Calculated properties

Task: estimate the r2SCAN+SOC result for Ta4Ru5Zn (#123) (remark: doubtful).
Answer: density of states within about 0.2 eV of the Fermi level 0.784 states/eV per atom

Task: estimate the r2SCAN+D3(BJ) result for h-yttrium indium oxide.
Answer: formation energy -2.9 eV per atom

Task: estimate the DFT-PBEsol result for Y2Pd4GaSn3 (#115).
Answer: density of states within about 0.4 eV of the Fermi level 0.512 states/eV per atom

Task: estimate the DFT (r2SCAN) result for Hf4GeC2Bi (P-6m2).
Answer: lattice constant a 3.363 Å and lattice constant c 13.87 Å

Q: What does DFT (LDA) give for Ag3InAl2Se6 (#82) (remark: doubtful: it includes the strain energy of another functional's geometry)?
A: The formation energy is -0.5 eV per atom.

Task: estimate the HSE12s result for AlNbO4 (aluminium niobate) (#15).
Answer: calculated widest gap near the Fermi level 4.504 eV and calculated gap between filled and empty levels 4.504 eV

Task: estimate the r2SCAN+SOC result for the (1 0 0) Mo5Ag surface (#12) (film thickness 7.7 Å).
Answer: density of states within about 0.2 eV of the Fermi level 0.752 states/eV per atom

Q: What does hybrid DFT (HSE06) give for the (11-20) HfZr3Sb2P2 surface (#156) (film thickness 7.6 Å)?
A: The work function is 4.0 eV.

Q: What does HSE03+SOC give for AgPdAl3 (#156)?
A: The density of states within about 0.4 eV of the Fermi level is 0.175 states/eV per atom.

Task: estimate the DFT (r2SCAN) result for W on the Sn site (WSn) (10-fold site) in Pt2Sn3 (#194) (W doping level: 5.56%).
Answer: lattice constant a 4.372 Å, lattice constant c 12.94 Å, mean distance from the doped site to its 10 nearest neighbours 2.968 Å and change in volume per atom -0.829 %

Task: estimate the HSE06+D3(BJ) result for a neutral vacancy on the As sublattice (VAs) (site 4 of 5) in As5Te7I (#1) (26-atom supercell).
Answer: calculated widest gap near the Fermi level 0.377 eV and calculated gap between filled and empty levels 0.000 eV

Q: What does r2SCAN+D3(BJ)-ATM give for the (0 1 0) NbW2Mo3 surface (#65) (film thickness 19.0 Å)?
A: The calculated band gap is 0.0 eV.

Q: What does r2SCAN+D3(BJ) give for a neutral Se-on-W antisite (next to 6 S) in WMoSSe3 (P-6m2) (36-atom cell)?
A: The mean outward shift of the defect site's first shell of neighbours is 0.133 Å and the largest shift of a host atom is 0.184 Å.

Q: What does hybrid DFT (HSE06) give for the (1 0 0) BaTiNiAs2 surface (#119) (film thickness 6.0 Å)?
A: The calculated band gap is 0.0 eV.

Task: estimate the DFT (r2SCAN) result for the (10-10) AuCoS2 surface (#166) (film thickness 5.7 Å).
Answer: work function 5.3 eV

Task: estimate the DFT (r2SCAN) result for Sb on the S site (SbS) (site 2 of 2) in Sc2S3 (scandium sesquisulfide) (#70) (1 out of 24).
Answer: lattice constant a 7.467 Å, lattice constant b 10.42 Å, lattice constant c 22.25 Å, mean distance from the doped site to its 4 nearest neighbours 2.911 Å and change in volume per atom 1.256 %

Q: What does DFT (r2SCAN) give for the (11-20) Hf4GeC2P surface (#187) (film thickness 5.0 Å)?
A: The density of states within about 0.2 eV of the Fermi level is 0.525 states/eV per atom.

Q: What does DFT-PBEsol give for In substituting for Hg in Na2HgSnSe4 (I-4) (1 in 4)?
A: The substitution energy is -0.2 eV.

Q: What does hybrid DFT (HSE06) give for a neutral Ba-on-Pd antisite in BaPdP (P-6m2) (24-atom cell, from the pure elements) (remark: doubtful: it includes the strain energy of another functional's geometry)?
A: The formation energy is 1.9 eV.

Task: estimate the DFT-PBEsol result for a neutral vacancy on the In sublattice (VIn) (site 1 of 2) in Cu2In2SiS6 (#9) (44-atom supercell) (remark: doubtful).
Answer: net spin moment of the cell 0.319 μB and largest spin moment on one atom 0.061 μB

Task: estimate the DFT-PBEsol result for the (11-20) PdCu2Sn2 surface (#187) (film thickness 8.8 Å).
Answer: work function 4.6 eV

Task: estimate the hybrid DFT (HSE06) result for the (100) surface of HfRhAl (Pnma) (12.6 Å film).
Answer: calculated band gap 0.0 eV

Task: estimate the r2SCAN+rVV10 result for PbSn3Te4 (#65).
Answer: calculated gap between filled and empty levels 0.150 eV

Q: What does r2SCAN+D3(BJ) give for ScOI (scandium oxyiodide) (#12)?
A: The hole mass (harmonic mean over directions) is 0.716 m_e.

Q: What does MS-B86bl give for Al on the Sn site (AlSn) in SnGeSe3 (#162) (1 out of 6) (remark: doubtful: it includes the strain energy of another functional's geometry)?
A: The substitution energy is -1.4 eV.

Q: What does DD-r2SCANH give for Ti on the vanadium site (Ti_V) in V2CdCl6 (#12) (1 out of 6) (remark: not the ground state)?
A: The calculated widest gap near the Fermi level is 3.201 eV, the calculated gap between filled and empty levels is 3.201 eV, the net spin moment of the cell is 15 μB and the largest spin moment on one atom is 2.695 μB.

Q: What does hybrid DFT (HSE06) give for a neutral vacancy on the O sublattice (VO) (site 5 of 5) in TaNbO5 (#9) (28-atom cell, μi = μi(pure element))?
A: The formation energy is 4.7 eV.

Q: What does DFT (LDA) give for the (110) surface of ZrNbMn2 (P4/mmm) (4.3 Å film)?
A: The work function is 3.7 eV.

Q: What does DFT-PBEsol give for a (10-11) film of Ta6Mo (about 8 Å thick ({653} on the underlying cubic axes), with Nb for the outermost Ta)?
A: The mean distance to the nearest neighbour is 2.691 Å, the height between the outermost atoms is 7.336 Å and the distance from a replaced site to the nearest atom of the rest of the film is 2.644 Å.

Q: What does DFT (r2SCAN) give for the (100) surface of PdAu2Al6 (Immm) (8.5 Å film)?
A: The mean distance to the nearest neighbour is 2.523 Å, the distance between the film's outermost nuclei is 6.202 Å and the shortest distance between two atoms is 2.502 Å.

Task: estimate the DFT (r2SCAN) result for the (10-10) ZrCoC surface (#189) (film thickness 10.3 Å).
Answer: surface energy 2.3 J/m²

Q: What does DFT (r2SCAN) give for a neutral In vacancy (site 2 of 2) in In5Ga3Te8 (I4/mmm) (32-atom cell)?
A: The mean outward shift of the defect site's first shell of neighbours is 0.093 Å and the largest shift of a host atom is 0.121 Å.